Calculated properties

Compound	Symmetry	Case	Functional	Resistivity ρ at 300 K [μΩ·cm]	experiment
Rh	P63/mmc	under biaxial strain of +1% in the (0001) plane	PBEsol	8	unstrained Rh (Fm-3m): resistivity 4.5 μΩ cm (273 to 373 K)
ZrTiPt	Imma	-	PBEsol	63	-